Crystal; Symmetry; Method; Remark; Enthalpy of formation [eV atom⁻¹]
Cd3Zn5S6Te2; P3m1; vdW-DF2; doubtful: it includes the strain energy of another functional's geometry; -0.68
Ta5Sb; P2/m; hybrid DFT (HSE06); doubtful: it includes the strain energy of another functional's geometry; -0.13
Ag2HfWO6; R3; DFT-PBEsol; -; -1.93
Al2PAs; R3m; mBEEF; -; -0.71